Crystal; Symmetry; System; Functional; Remark; Volume per atom [A^3/atom]
tetragonal Cu2GaIr; P4/mmm; -; PBEsol; -; 12.7
ZrNi2Al; P63/mmc; -; WC; -; 14.2
TiIrSi2; Pmc21; -; optPBE-vdW; -; 14.6
cubic F6Fr2GaNa; Fm-3m; -; PET-MAD-S 1.6 (machine-learned potential); -; 17.6
Bi2S2Te; C2/m; +0.75% uniaxial strain along [100]; rVV10; doubtful: it relaxed to a cell whose proportions differ from the given one's by over 8%; 29.8
BeCdGe2Sb4; I-4; -; r2SCAN; -; 28.4
monoclinic BaS8Sn2Sr3; C2; -; BEEF-vdW; -; 29.6
hexagonal BiCuSn; P6_3mc; -; r2SCAN; -; 24.8
trigonal MoS3SnTe; P3m1; at 4 GPa; r²SCAN+rVV10; -; 20.6
tetragonal Br4K2Te; I4/mmm; -; PET-MAD-S 1.6 (machine-learned potential); -; 36.1
tetragonal CrMnV4; P4/mmm; -; optB86b-vdW; -; 12.2
orthorhombic AgSrZn; Imm2; -; PBEsol; -; 23.6